At the AM05 level, La2SbSe (C2/m, no. 12) shows a DOS near E_F (about ±0.4 eV) of 0.480 states/eV per atom.
At the DFT (r2SCAN) level, La2GaSi2 (Immm, no. 71) shows an enthalpy of formation of -0.7 eV per atom.
According to PET-OMat-S (machine-learned potential), BeHg3Te4 (I-42m) has an average volume per atom of 33 Å³ per atom.
At the DFT (PBEsol) level, Be2CuInS4 (I-42m, no. 121) (at the lattice parameters of Be2CuGaS4) shows a minimum optical phonon frequency ω_min at the Γ point (imaginary modes negative) of 111.6 1/cm, an average high-frequency dielectric constant of 7.043, a directionally averaged long-wavelength refractive index of 2.654 and a Δn (n_e − n_o) of 0.021.
At the ωB97X level, B4PAs2Sb (Pmm2) (-0.5% biaxial strain in the (100) plane) shows a calculated smallest direct gap of 5.901 eV.
According to DFT (r2SCAN), CaGa2Te4 (Cccm, no. 66) has an enthalpy of formation of -0.8 eV per atom.
According to PET-MAD-S 1.6 (machine-learned potential), Ba2Ga (I4/mmm, no. 139) has an incompressibility of 12 GPa.
According to DFT (PBEsol), gamma′-TiCo3 (+1.5% (001) biaxial strain) (remark: without LO-TO splitting) has a highest-frequency Γ mode without LO–TO splitting of 291 1/cm.
According to MN15-L, K2PbSeSO8 (R3m, no. 160) has a m_h* (harmonic average over directions) of 2.720 m_e.
At the PET-OMAD-S+D3(BJ) (machine-learned potential) level, Cu3NbSe3Te (R3m) (remark: without LO-TO splitting) shows a highest-frequency Γ mode without LO–TO splitting of 308 1/cm.
According to DFT (PBEsol), Al2B4N5P (R3, no. 146) has a m_h* (harmonic average over directions) of 1.166 m_e, a G_H of 126.6 GPa, an aggregate Young's modulus Y (VRH) of 316.2 GPa, a c11 of 500.1 GPa and a c12 of 138.4 GPa.
At the DFT (PBEsol) level, RuNiCu4 (P4/mmm) shows a resistivity ρ at 300 K of 12 micro-ohm cm.